Computed values

| crystal | functional | electron effective mass [m₀] | measured |
|---|---|---|---|
| ZB indium monophosphide | PBE+D4 | 0.05 | electron mass = 0.08 m_e (zincblende, 298 K) |